| formula | symmetry | theory | calculated bandgap energy [eV] | measured |
|---|---|---|---|---|
| NaZnPS4 | I-4 | HSE06 | 4.28 | - |
| CoTeSeCl | C2/m | r2SCAN+rVV10 | 0.00 | - |
| Na2CdGeS4 | I-4 | HSE06 | 3.41 | - |
| Ba2MoO3F4 | Cc | GW (G0W0@r2SCAN) | 5.61 | - |
| Ruddlesden–Popper Li2SrNb2O7 | I4/mmm | HSE06 | 2.98 | - |
| Nb7Mo2Pd | R-3m | rev-vdW-DF2 | 0.00 | - |
| Y4ScSi3 | P-31m | r²SCAN | 0.00 | - |
| Hg3HfCl6 | P-1 | HSE06+D3 | 2.72 | - |
| NaCuO | Cmcm | HSE06 | 2.41 | - |
| PaTc2Sb | Fm-3m | r²SCAN | 0.00 | - |
| Cs2Sr2BiAs | P4mm | DD-RSH-CAM with spin-orbit coupling | 1.55 | - |
| lithium tetrafluoroborate | I-4 | G0W0 with spin-orbit coupling | 14.42 | - |
| BiTi2PS2 | R-3m | r²SCAN | 0.00 | - |
| SrGa2O4 | P6322 | HSE06 | 4.38 | SrGa2O4 (phase not stated): optical gap 4.7 eV (optical absorption) |
| ScGa(CN2)3 | P-6c2 | DD-r2SCANH with spin-orbit coupling | 3.45 | - |
| MgOsH8 | I-42m | HSE06 | 3.70 | - |
| SrPdS | Cmcm | r²SCAN | 0.44 | - |
| MgCdF4 | Cmc21 | HSE06 | 6.05 | - |
| CaIr2Si2 | I4/mmm | r2SCAN+rVV10 | 0.00 | - |
| Li2BC | R3m | r²SCAN | 0.00 | - |
| AgScS2 | R-3m | HSE06 | 2.45 | - |
| YAuO2 | P6_3/mmc | r2SCAN+rVV10 | 3.00 | - |
| LuAlF6 | P4_2/mcm | HSE06 | 9.72 | - |
| CrVO4-type TiPO4 | Cmcm | HSE06 | 3.17 | - |